First-principles data

## ScBiSb2S3Te3 (Pm)
r²SCAN+D3(BJ) results
remark: doubtful
E_onset (α = 10 μm⁻¹): 1.524 eV

## tetramanganese nitride (Mn4N) (Pm-3m, No. 221), (110) biaxial strain, ε∥ = +3%, ε⊥ = 0
DFT-HSE06 results
density of electronic states g(E) within roughly 0.2 eV on either side of the Fermi level: 0.484 states/eV per atom
spin polarisation near the Fermi level: -53.91 %
maximum site-projected spin moment: 3.987 μ_B
experiment: unstrained Mn4N (perovskite type, Pm-3m): ordered moment 3.85 μB (for Mn, Mn(e) site, antiparallel to Mn(f))

## GaBN2 (P-4m2, No. 115), [110] axis strained uniaxially by -1%
B1WC results
calculated band-gap energy: 4.2 eV

## zirconium monotelluride (ZrTe) (F-43m, No. 216)
RPA@r²SCAN results
formation energy per atom: -0.1 eV/atom

## Ag3Au3In2 (C2, No. 5)
DFT-r2SCAN results
unit-cell edge length a: 5.992 Å
cell parameter along the b axis: 16.41 Å
length of lattice vector c: 5.980 Å
density: 12.93 g/cc
mean distance to the closest neighbouring atom: 2.909 Å
cell angle beta (conventional cell): 91.18 °

## Au6GaBi (Pmm2)
AM05 results
calculated band-gap energy: 0.0 eV

## FeTe5 (Cmmm, No. 65)
SevenNet-0 (machine-learned potential) results
remark: doubtful: it relaxed to a cell whose proportions differ from the given one's by over 8%
average volume per atom: 29 A^3/atom

## Ti3AuIn2 (P4/mmm, No. 123), (001) plane strained biaxially by +3%
WC results
density of electronic states g(E) within roughly 0.2 eV on either side of the Fermi level: 0.958 states/eV per atom